Computed values

Q: What does r2SCAN meta-GGA give for a B interstitial defect (B<sub>i</sub>) in monoclinic HfO<sub>2</sub> [P2<sub>1</sub>/c] (total magnetic moment 1 μB for q = 0 and 0 μB for q = -1) (remark: one charge is never the lowest (negative U); the host also self-traps holes; such energies were too low in their lab check)?
A: The vertical optical emission energy, defect to valence band, charge -1 before capture is 2.52 eV.

Task: estimate the DD-r2SCAN result for a Zn-vacancy complex (ZnSi–VSi) in diamond cubic Si [Fd-3m] (total magnetic moment 0 μB for q = 0 and 1 μB for q = -1) (remark: it has rearranged away from the named sites; such values missed their lab check).
Answer: vertical emission energy for recombination of a conduction band electron with the defect in charge state 0 0.42 eV, Franck-Condon photoionization energy for electron release from charge -1 0.50 eV, vertical optical emission energy, defect to valence band, charge -1 before capture 0.65 eV and Franck-Condon photoionization energy for hole release from charge 0 0.73 eV